Within r2SCAN+rVV10, the (001) surface of PbYBi10OSe8 in Cm is found to have a ΔE_H* (functional used in this run) of -0.82 eV. The (010) face of intermetallic Rb2PdAu2 in Cmce (slab: large) was studied in r2SCAN+rVV10, where its ΔE_H* (functional used in this run) equals -0.06 eV.